Computed values

At the DFT (LDA) level, polar orthorhombic (Pca21) ZrO2 with La on 6.25% of the cation sites and compensating vacancies on 1.56% of the O sites, with the dopants filling adjacent cation planes in turn, normal to the polar phase's b axis (stress-free, Zr30La2O63 cell) (remark: not checked against measurements) shows an a of 5.239 Å, a unit-cell parameter b of 5.044 Å and a lattice constant c of 5.072 Å.
According to transition-state theory on r²SCAN+rVV10, the reaction C6H6N* + H* → aniline at a full inhibitor layer of aniline (bound by aniline + OH* → C6H6N* + H2O; 2.7 per nm²) on OH-terminated amorphous TiO2 (4.1 OH nm⁻²) (1.46 nm² cell) (remark: this method missed its lab check on layers' densities and losses; one patch of a glass that a learned potential made; the loss may only thin the layer) has a log10 of the net turnover frequency in s⁻¹ at 150 °C, neglecting competing reactions of 2.7, a log10 of the net turnover frequency in s⁻¹ at 250 °C, neglecting competing reactions of 5.7, a log10 of the net turnover frequency in s⁻¹ at 350 °C, neglecting competing reactions of 7.6 and a log10 of the net turnover frequency in s⁻¹ at 450 °C, neglecting competing reactions of 8.9.
At the r²SCAN + a Boltzmann size-effect model level, LaPd2Si2 (I4/mmm) ((101) top surface, current in that plane and perpendicular to [010], single crystal with fully diffuse surfaces) (remark: not checked against measurements; its bulk resistivity comes from a calculation that missed its lab check) shows a line resistivity at 295 K (5 nm CD, aspect ratio 1) of 28.1 μΩ-cm, a line resistivity at 295 K (10 nm CD, aspect ratio 1) of 20.4 μΩ-cm and a line resistivity at 295 K (20 nm CD, aspect ratio 1) of 16.5 μΩ-cm.
At the r²SCAN+rVV10 level, a Si dopant on a Te site in 2H-MoTe2 (P6_3/mmc) shows a net atomic charge of Si from Bader analysis, defect charge state 0 of 0.10 e and a net atomic charge of Si from Bader analysis, defect charge state -1 of -0.07 e.
According to r²SCAN on HSE06 geometries, a substitutional Mo impurity in Si (charge 0, spin 1, about Td symmetry, nucleus: Si with 3 Si at 2.35 Å and 1 Mo at 2.45 Å, 2.45 Å from the atom with the most spin, mean of 4 alike) (remark: the isotropic part lacks core polarization) has an A_iso(²⁹Si) of 31.1 MHz and a ²⁹Si anisotropic HFCC A_aniso (A∥ = A_iso + 2A_aniso) of 1.22 MHz.
At the ωB97M-V/SMD//B3LYP-D4 level, aqueous acid attack by H3O⁺ on cluster-modeled low-k organosilicate (Si(OH)F2-CH3) with hydrolytic Si-C bond rupture (3 further explicit waters, etchant at 1 mol/L, associative path) (remark: this method missed its lab check; probably too high, as the hydronium must stay beside the bond) shows an electronic energy of the reactant complex relative to the isolated reactants of -28.4 kJ/mol, a ΔE_elec of TS1 (Si–O formation, H transfer) vs. separated reactants of 6.3 kJ/mol, an adduct-intermediate electronic energy measured from the reactants at infinite separation of 3.5 kJ/mol, a TS2 electronic energy referenced to the free reactants (Si-C bond-breaking step involving 3 H transfers) of 138.6 kJ/mol and an electronic energy of the product complex relative to the isolated reactants of -94.2 kJ/mol.
According to DFT-r2SCAN, migration of the H interstitial in MoN (Pnma) (at the highest saddle for diffusion in three dimensions, H next to 1 N) has a Bader charge on H of -0.03 e and a volume of the H atom's Bader basin of 2.3 Å3.
At the HSE06 on r²SCAN geometries level, an In atom (bonded to 5 O; 3.51 Å from the defect) at an O vacancy (charge 0; the missing O was bonded to 2 In, 1 Ga and 1 Zn; nearest metals Ga at 1.3 Å, In at 2.0 Å, In at 2.4 Å, Zn at 2.5 Å and In at 3.5 Å) in amorphous In-Ga-Zn oxide (In:Ga:Zn = 4:1:1) (remark: such values missed their lab check, which had only other elements; a learned potential made the glass) shows a ¹¹⁵In NQCC (C_Q) of -201 MHz.
According to PBEsol + Kubo-Greenwood, randomly placed P atoms on Si sites in MoSi2 (I4/mmm) (12.2 per 100 lattice sites, or 18% of the Si sites, atoms at rest, averaged over directions) (remark: not checked against measurements; the extrapolation to zero broadening is over 20% unsure; the host has few or slow carriers, so it may be off severalfold) has a residual resistivity ρ_0 of 28.6 μΩ-cm and a residual electrical resistivity normalized by defect concentration of 2.4 μΩ cm per % of sites.
According to r²SCAN+rVV10, the band of the O-H stretch of OH bonded to two Ta (the higher in wavenumber of 2 such; one mode per cell) on amorphous Ta2O5 surface with 4.7 OH groups per nm² (1.3 nm² cell) (remark: such values missed their lab check in r2SCAN+rVV10; one small patch, and a learned potential made the glass) has a harm. freq. of 3815 cm-1, an anharmonic wavenumber estimated from a Morse potential of 3628 cm-1 and a harmonic vibrational frequency upon H-to-D isotopic substitution of 2778 cm-1.
At the r²SCAN ΔSCF level, interstitial F next to interstitial H in InGaZnO4 (P2/m) (Ga and Zn ordered in rows, charge 0, atom: O with 1 H at 0.97 Å, 2 Ga at 1.84 to 2.06 Å and 1 F at 2.24 Å, 1.0 Å from the defect) (remark: such values missed their lab check) shows an O 1s XPS chemical shift vs. the equivalent site in the defect-free crystal of 1.29 eV, a ΔE_B(O 1s) relative to the perfect-crystal O site average of 1.55 eV, an initial-state contribution to the O 1s core-level shift relative to the same site in the perfect crystal of 0.54 eV and a final-state term of the O 1s CLS (referenced to the equivalent site in the defect-free bulk) of 0.75 eV.
At the ωB97X-D3(BJ) level, gaseous TaO(NH2)2 (name: diamidooxotantalum) shows a zero-point energy of 1.449 eV, a harmonic frequency of the softest vibrational mode of 47 cm-1 and a largest harmonic wavenumber of 3662 cm-1.
At the HISS level, interstitial W in wurtzite GaN (P63mc) (net spin 0 μB at charge +6 and 1 μB at charge +5, in a metastable form at charge +5) (remark: the same atoms are lower as another defect; an unsure charge correction; this method missed its lab check) shows a charge-state transition level (+6/+5) referenced to the VBM of 0.58 eV and a charge-state transition level (+6/+5) under the CBM of 3.48 eV.
According to r²SCAN+rVV10, the reaction SnCl4(g) → SnCl3* + Cl* (dissociative adsorption) at neighbouring atoms of two dimers in one row (bare Ge and bare Ge) on otherwise hydrogen-covered silicon (001)-(2×1) surface (2.36 nm² cell) (remark: not checked against measurements) has a product energy referenced to the separated reactants of -2.78 eV.
According to r²SCAN+rVV10, zinc blende AlN with Ca on 25% of the cation sites and Zr on 25% of the cation sites (stress-free, one quasi-random Al24Ca12Zr12N48 cell) has an Al effective coordination number of 3.9, an average bond length l_av of Al of 1.922 Å, a Zr effective coordination number of 3.9, an average bond length l_av of Zr of 2.072 Å, a Ca effective coordination number of 3.9 and an average bond length l_av of Ca of 2.300 Å.
At the r²SCAN ΔSCF on r²SCAN+rVV10 geometries level, a C atom (in a molecule with no bond to the surface; bonded to 2 H, N and C; one of 2 alike) of intact adsorbed SiMe3(NEt2) on (101) face of alpha-cristobalite SiO2 carrying 4.9 hydroxyls per square nanometre as single silanols (coverage 0.61 per nm²) (remark: its lab check passed, but had no case like this) shows a C 1s binding energy (referenced to the vacuum level of the adsorbate-free surface, calibrated to one measured line) of 291.08 eV.